Simulation summary

rev-vdW-DF2//r2SCAN+rVV10 predicts that (2×1) Ge(100) with H on every dimer atom, one each, after 3.1 nm⁻² of the H is displaced by Cl (1.28 nm² cell) (remark: r2SCAN+rVV10 missed its lab check on level shifts) has a modification-induced vacuum level shift, measured against the potential deep inside the slab of 0.99 eV.
LDA predicts that BaZrO3 (perovskite, 8 f.u.) with Ga-for-Zr substitution (×2) and O vacancy (×1) (lowest arrangement found, stress-free, space group Amm2, pseudocubic axes a ≤ b ≤ c) (remark: not checked against measurements) has a lattice parameter a of 4.081 Å, a lattice constant b of 4.081 Å, a c-axis lattice constant of 4.136 Å, a cell volume divided by the number of formula units of 68.88 Å3, a mean interoctahedral B–X–B bond angle of 169.2 degrees and a largest cell-angle deviation Δθ_max from 90° of 0.1 degrees.
DD-r2SCAN predicts that a magnesium dopant on an aluminum site in sapphire (Al2O3) (net spin 2 μB at charge +1 and 1 μB at charge 0) (remark: such values missed their lab check) has an effective vibrational energy ħΩ of the charge +1 state along the +1/0 configuration coordinate of 54 meV, a reorganisation energy λ for q = 0, starting at the q = +1 equilibrium geometry of 1.88 eV, a Huang–Rhys factor in charge state 0, starting from the geometry of charge state +1 of 28, an effective vibrational energy ħΩ of the charge 0 state along the +1/0 configuration coordinate of 61 meV and a luminescence band width at 0 K for capture of an electron by the defect with charge +1 of 0.82 eV.
r2SCAN-D4//ωB97X-D3(BJ) gives the gas-phase reaction MoH2Cp2 + Si(OOH)(OSiH3)3 → MoH(OOSi(OSiH3)3)Cp2 + H2 (second reactant: a molecular model of a hydroperoxide; surface modeled: silica) (remark: not checked against measurements; another of the model's groups binds in the highest saddle, which may lie too low) an activation enthalpy ΔH‡ at 298 K for the singlet pathway from isolated reactants of 113.3 kJ/mol.